Simulation summary

amorphous HfO2 with 6.7 F per nm², tricarbonyl(trimethylenemethane)ruthenium adsorbed on a full inhibitor layer of aniline (bound by aniline → aniline*; 3.3 per nm²), 1.19 nm² cell, gas at 10 Pa; transition-state theory on HSE06-D3(BJ)//r²SCAN+rVV10 (remark: not checked against measurements; one patch of a glass that a learned potential made; the slab has a lower form; with estimated vibrations); log10 of the equilibrium fractional coverage by the intact molecule at 250 °C, ignoring reactions -8.5
clean W(110), dimethylbis(methylcyclopentadienyl)hafnium adsorbed on a full inhibitor layer of acetylacetone (enol) (bound by Hacac → C5H7O2* + ½ H2; 2.7 per nm²), 1.48 nm² supercell, gas pressure 10 Pa; transition-state theory on rev-vdW-DF2//r²SCAN+rVV10 (remark: not checked against measurements; with estimated vibrations); log10 of the equilibrium fractional coverage by the intact molecule at 250 °C, ignoring reactions -9.7